AuSnBi (space group P-43m) was studied in WC (remark: doubtful), where its mean density of states in a window of roughly ±0.4 eV centred on EF equals 0.509 states/eV per atom.
Within DFT-r2SCAN, MnFe9CoPt (space group P4mm) is found to have a mean density of states in a window of roughly ±0.4 eV centred on EF of 0.591 states/eV per atom, a spin polarization near the Fermi level of -54.44 % and a maximum spin magnetic moment on a single atom of 3.338 μ_B.
Within DFT-PBEsol, ZrTa2Fe3 (space group P4/mmm) (spins alternating (100) planes) is found to have a mean density of states in a window of roughly ±0.4 eV centred on EF of 0.887 states/eV per atom, a maximum spin magnetic moment on a single atom of 0.911 μ_B and an energy relative to the ferromagnetically initialized state of 9.60 meV per Fe atom.
Within DFT (LDA), As10Te3 (space group R-3m) is found to have a mean density of states in a window of roughly ±0.4 eV centred on EF of 0.169 states/eV per atom.
Within DFT (LDA), Ir3CuZn4 (space group Pmmm) is found to have a mean density of states in a window of roughly ±0.4 eV centred on EF of 0.432 states/eV per atom.
Within TM, BaFe4O7 (space group P6_3/m) (remark: not the ground state) is found to have a mean density of states in a window of roughly ±0.4 eV centred on EF of 0.624 states/eV per atom, a spin polarization near the Fermi level of -30.38 % and a maximum spin magnetic moment on a single atom of 3.914 μ_B.
Within DFT-HSE06, ScU3Cu8Si8 (space group I4mm) (+1.5% biaxial strain in the (001) plane) is found to have a mean density of states in a window of roughly ±0.4 eV centred on EF of 0.270 states/eV per atom, a spin polarization near the Fermi level of 12.94 % and a maximum spin magnetic moment on a single atom of 2.020 μ_B.
Within HISS, TiRuNiSi3 (space group Pm) is found to have a mean density of states in a window of roughly ±0.4 eV centred on EF of 0.300 states/eV per atom.
Co4Si (space group I4/m) (spins ferromagnetic) was studied in DFT-HSE06, where its mean density of states in a window of roughly ±0.4 eV centred on EF equals 0.260 states/eV per atom, its spin polarization near the Fermi level equals -0.32 % and its maximum spin magnetic moment on a single atom equals 1.778 μ_B.
Within DFT-PBEsol, Ta2V2CrRh (space group P2/m) is found to have a mean density of states in a window of roughly ±0.4 eV centred on EF of 0.798 states/eV per atom and an energy relative to the ordered Amm2 structure of 43.05 meV per atom.
Within vdW-DF2, VPt3Se4Te4 (space group P3m1) (no spin) is found to have a mean density of states in a window of roughly ±0.4 eV centred on EF of 0.529 states/eV per atom.
Within DFT-PBEsol, NbWMn4 (space group P-3m1) is found to have a mean density of states in a window of roughly ±0.4 eV centred on EF of 1.369 states/eV per atom, an isotropic shear modulus μ (Hill approximation) of 101.5 GPa, an E_Hill of 273.1 GPa, an elastic tensor component C11 of 436.3 GPa, an elastic tensor component C12 of 239.5 GPa and an elastic tensor component C13 of 210.5 GPa.
Within rVV10, VSnPtSe6 (space group Cm) (spins alternating (001) planes) is found to have a mean density of states in a window of roughly ±0.4 eV centred on EF of 0.536 states/eV per atom, a maximum spin magnetic moment on a single atom of 1.351 μ_B and an energy relative to the solution obtained from ferromagnetic initial spins of 8.78 meV per V atom.
Within r2SCAN+rVV10, NbWTi4Si2C8 (space group Pm) is found to have a mean density of states in a window of roughly ±0.4 eV centred on EF of 0.295 states/eV per atom.
Ge3Bi2Te6 (space group R3m) (at 2 GPa) was studied in DFT-HSE06, where its mean density of states in a window of roughly ±0.4 eV centred on EF equals 0.197 states/eV per atom.
Within AM05+SOC, Pt2CoNi9 (space group P4/mmm) is found to have a mean density of states in a window of roughly ±0.4 eV centred on EF of 1.498 states/eV per atom, a maximum spin magnetic moment on a single atom of 1.804 μ_B and a maximum absolute m_orb over all atomic sites of 0.096 μ_B.
Hf4MoGa (space group P4/mcc) was studied in DFT (LDA), where its mean density of states in a window of roughly ±0.4 eV centred on EF equals 0.977 states/eV per atom.
Mn4Co8Ge3Si (space group R-3m) was studied in DFT-PBEsol, where its mean density of states in a window of roughly ±0.4 eV centred on EF equals 0.396 states/eV per atom, its spin polarization near the Fermi level equals 62.86 % and its maximum spin magnetic moment on a single atom equals 2.999 μ_B.
YAgAl (space group Pnma) was studied in HSE12s, where its mean density of states in a window of roughly ±0.4 eV centred on EF equals 0.483 states/eV per atom and its ΔE relative to Imm2 equals 25.87 meV per atom.
IrAlO4 (space group I41md) (at 7.5 GPa) was studied in DFT-PBEsol, where its mean density of states in a window of roughly ±0.4 eV centred on EF equals 0.315 states/eV per atom.
Within DFT (LDA), MoPt3Te8 (space group C2/m) (remark: doubtful: the average over energy may be far from the value at the Fermi level itself, and can even change the other way) is found to have a mean density of states in a window of roughly ±0.4 eV centred on EF of 0.513 states/eV per atom.
Within vdW-DF, ReSnTeS2Se (space group Cm) (+1.5% biaxial strain in the (010) plane) is found to have a mean density of states in a window of roughly ±0.4 eV centred on EF of 0.405 states/eV per atom.
Within AM05, NbCo2Ag (space group Fm-3m) is found to have a mean density of states in a window of roughly ±0.4 eV centred on EF of 0.769 states/eV per atom.
Within DFT-r2SCAN, TaVPt2 (space group P4/mmm) is found to have a mean density of states in a window of roughly ±0.4 eV centred on EF of 0.699 states/eV per atom.